Compound, Space group, System, Functional, Remark, Result
cubic Na₂O, "Fm-3m, cubic", "substitutional Mg on the Na site, substitution level 1/32", DFT (r2SCAN), -, computed largest gap near E_F 2.430 eV; computed energy gap between occupied and unoccupied states 0.000 eV
Al2MnCu, P4/mmm, "(110) surface, 4.0 Å film", DFT (LDA), -, computed E_g 0.0 eV
monoclinic ordered Ge₀.₂₅Si₀.₇₅O₂, "C2, monoclinic", "neutral Si vacancy defect (site 2 of 2), 24 atoms per supercell", DFT-PBEsol, -, M_tot per cell 4 μ_B; largest single-site spin moment (m_max) 0.761 μ_B
tetragonal AlCu₂GaS₄, "I-4, tetragonal", -, DFT (LDA), -, energy relative to the composition-weighted average of CuAlS₂ and CuGaS₂ in their I-42d forms 0.891 meV per atom
wurtzite CSi, -, "(10-10) face, 10.7-Å-thick slab passivated with hydrogen", RPBE, -, electron affinity χ 2.1 eV
orthorhombic ordered Sn₀.₅Ge₀.₅O₂, "Cmmm, orthorhombic", "(010) face, t_film = 9.8 Å", HSE06@PBE, -, computed E_g 2.5 eV
tetragonal ordered Mg₀.₅Zn₀.₅O, "P-4m2, tetragonal", -, DFT-PBE, -, ε(0) 8
monoclinic HfO₈Ti₂V, "Cm, monoclinic", -, DFT-PBE, doubtful, directionally averaged hole effective mass (harmonic mean) 5.693 m_e
rhombohedral Br₂Ni, "R-3m, rhombohedral", "freestanding sheet, 2L", DFT (LDA), -, largest single-site spin moment (m_max) 1.346 μ_B
tetragonal AlCoFe₂, "P4/mmm, tetragonal", "(110) face, t_film = 7.7 Å", DFT-PBEsol, -, work function φ 4.7 eV
trigonal Ge₃La₂Ni₂Pd₂Zn₃, "P-3m1, trigonal", -, DFT-PBE, doubtful: it includes the strain energy of another functional's geometry, E_f -0.5 eV atom⁻¹
ordered GaSe₀.₈₇₅S₀.₁₂₅, -, "neutral Se vacancy defect (site 1 of 3) in a sheet, 32 atoms per supercell", PBE+D3, -, valence band maximum below the vacuum level 5.4 eV